Computed values

We ran PBEsol on O at the coincidence interface of Rh(111) with Ti(0001) (one solute atom per 1.00 nm², matched at 16:13 surface cells, rotated by 13.9°, Ti strained by 1.6% and 1.6%) (remark: not checked against measurements; an idealized interface, with no sites tried inside the Ti; a lower structure may exist) and found that its segregation energy at the most stable site, relative to an interstitial site in bulk Rh (negative = favorable segregation) is -5.83 eV.